formula & symmetry & case & functional & remark & result \\
\hline
La2Sn2O7 & Fd-3m & C substituting for O (next to 2 Sn), 1 in 28 & PBEsol & doubtful: two programs disagree under PBEsol & largest spin moment on one atom 1.115 μB \\
Sc$_3$Sn & #221 & - & PBEsol+SOC & - & density of states within about 0.4 eV of the Fermi level 1.601 states/eV per atom \\
O$_7$Ti$_2$V$_2$ & #12 & (010) surface, film 4.3 angstroms in thickness & PBEsol & - & magnetic moment 0.4 μB/atom \\
zincblende AlP & - & Se replacing Al, sublattice concentration 1/27 & OFR2 & doubtful & net spin moment of the cell 0.250 μB; largest spin moment on one atom 0.041 μB \\
V2Co2RhPt & Pm & - & PBEsol & doubtful: it relaxed to a cell whose proportions differ from the given one's by over 8% & density of states within about 0.4 eV of the Fermi level 1.061 states/eV per atom; energy of mixing from V2Rh3Pt and V2Co3Pt in the Cmmm structure 5.268 meV/atom \\
NbO2I & - & sheet & HSEsol & - & calculated widest gap near the Fermi level 1.943 eV; calculated gap between filled and empty levels 1.943 eV \\
Au$_3$Rh$_2$Zn$_4$ & #164 & (10$\bar{1}$0) surface, film 3.7 angstroms in thickness & PBEsol & - & surface energy 1.5 J/m2 \\
AlSn$_5$Zr$_{10}$ & #5 & intermediate pair configuration & PBEsol & - & density of states within about 0.4 eV of the Fermi level 0.628 states/eV per atom; interaction energy of the pair (negative for attraction) 0.035 eV \\
Sc$_4$Se$_3$Si & #139 & neutral Si antisite on the Se site (site 2 of 2), 32 atoms/cell & WC & - & density of states within about 0.4 eV of the Fermi level 0.358 states/eV per atom \\
AsGa$_4$In$_6$P$_5$Sb$_4$ & #5 & - & HSE06 & doubtful: it includes the strain energy of another functional's geometry & energy of mixing from In3Ga2As3Sb2 and In3Ga2P3Sb2 in the I-4m2 structure 2.069 meV/atom \\
IrN2 & P21/c & (010) surface, 9.8 Å film & LDA & - & work function 5.3 eV \\
NiAs-type STi & - & - & GFN1-xTB (tight binding) & - & density of states within about 0.4 eV of the Fermi level 3.249 states/eV per atom \\
CoPt$_3$ & - & (111) thin film, ca. 11 Å thick & HSE03 & - & work function 5.3 eV \\
V2MoSe6 & C2/m & - & r2SCAN & doubtful: it includes the strain energy of another functional's geometry & formation energy -0.7 eV/atom \\
Au$_3$GeSc$_4$ & #166 & (10$\bar{1}$0) surface, film 4.1 angstroms in thickness & r2SCAN+SOC & - & work function 3.4 eV \\
SnZn$_2$Zr$_5$ & #69 & neutral missing Sn atom, 32-site supercell, all Δμ = 0 relative to the elemental phases & SevenNet-l3i5 (machine-learned potential) & - & formation energy 3.3 eV \\